{"compound": "SrCuAl3", "space_group": "I4mm", "method": "DFT (r2SCAN)", "plasma frequency [eV]": 5.61, "rms Fermi velocity [×10⁵ m/s]": 8.37, "resistivity times mean free path [×10⁻¹⁶ Ω m²]": 13.3, "lowest plasma frequency [eV]": 5.52, "highest plasma frequency [eV]": 5.66, "resistivity times mean free path along best axis [×10⁻¹⁶ Ω m²]": 12.7}
{"compound": "Ni(BF4)2", "space_group": "C2/c", "method": "r2SCAN+U+rVV10", "electrons per atom (filled shells, Ni 3d)": 8.1, "band centre from the valence band top (filled shells, Ni 3d) [eV]": -1.40, "electrons per atom (filled shells, B 2p)": 0.8, "band centre from the valence band top (filled shells, B 2p) [eV]": -4.96, "electrons per atom (filled shells, F 2p)": 5.5, "band centre from the valence band top (filled shells, F 2p) [eV]": -2.77}
{"compound": "SnFe₂Br₆Cl₂", "space_group": "P3̄", "method": "r2SCAN+U+rVV10", "band centre from the valence band top (filled shells, Br 4p) [eV]": -2.15, "electrons per atom (filled shells, Cl 3p)": 5.5, "band centre from the valence band top (filled shells, Cl 3p) [eV]": -1.95}
{"compound": "Y₄N₂SeS₂", "space_group": "C2/m", "method": "DFT (r2SCAN)", "electrons per atom (filled shells, S 3p)": 4.8, "band centre from the valence band top (filled shells, S 3p) [eV]": -2.44}
{"compound": "SrPdS₂O₈", "space_group": "R3̄", "method": "DFT (r2SCAN)", "computed band gap [eV]": 1.95}
{"compound": "cubic cesium antimonide", "method": "r2SCAN+rVV10", "electrons per atom (filled shells, Cs 5p)": 5.9, "band centre from the valence band top (filled shells, Cs 5p) [eV]": -10.09, "electrons per atom (filled shells, Sb 5s)": 1.8, "band centre from the valence band top (filled shells, Sb 5s) [eV]": -7.19, "electrons per atom (filled shells, Sb 5p)": 4.8, "band centre from the valence band top (filled shells, Sb 5p) [eV]": -0.45}
{"compound": "Mn₃Li₂SbO₈", "space_group": "P1̄", "method": "r2SCAN+U", "nearest neighbours (Li–O) [Å]": 1.91, "nearest neighbours (Mn–O) [Å]": 1.91, "nearest neighbours (Sb–O) [Å]": 1.94}
{"compound": "CsCaMn2Br8", "space_group": "P-3", "method": "r2SCAN+U+rVV10", "field gradient Vzz (Cs) [×10²¹ V/m²]": 0.46, "field gradient's asymmetry (Cs)": 0.00, "quadrupole coupling size (Cs) [MHz]": 0.038, "highest NQR line (Cs) [MHz]": 0.008, "field gradient Vzz (Ca) [×10²¹ V/m²]": -0.46, "field gradient's asymmetry (Ca)": 0.00}